CrCuMgTe$_{3}$ (P3m1); r²SCAN+rVV10; volume: 24 A^3/atom
FeMn$_{2}$Ru (I4/mmm); DFT (r2SCAN); volume: 13 A^3/atom
InNbSn (Ama2); DFT (r2SCAN); volume: 23 A^3/atom
N$_{3}$PtV$_{4}$ (P6$_{3}$/mmc), spin-restricted; DFT (r2SCAN); volume: 10 A^3/atom
LuMn$_{4}$NSi$_{3}$ (Cmcm); DFT (r2SCAN); volume: 13 A^3/atom
AgCuSF6 (P1); r²SCAN+rVV10; volume: 13 A^3/atom
In$_{2}$IrO$_{6}$ (P312); DFT (r2SCAN); volume: 12 A^3/atom
LaBiSnS5 (I4/mmm); r²SCAN+rVV10; volume: 24 A^3/atom
Hf3N (P21/m); DFT (r2SCAN); volume: 17 A^3/atom
VO$_{2}$·H$_{2}$O (C2/c); r²SCAN+U; volume: 11 A^3/atom
GaMoTe$_{2}$ (P$\bar{1}$); r²SCAN+rVV10; volume: 33 A^3/atom
IrLi$_{4}$O$_{4}$ (I4/m); DFT (r2SCAN); volume: 10 A^3/atom
Al$_{2}$Te$_{5}$Ti (P$\bar{1}$); r²SCAN+rVV10; volume: 32 A^3/atom
CuMn$_{2}$OTi$_{3}$ (Imm2); DFT (r2SCAN); volume: 13 A^3/atom
Co2IrSn (P21/m); DFT (r2SCAN); volume: 14 A^3/atom
full-Heusler Pd$_{2}$SnTi; r²SCAN+rVV10; volume: 16 A^3/atom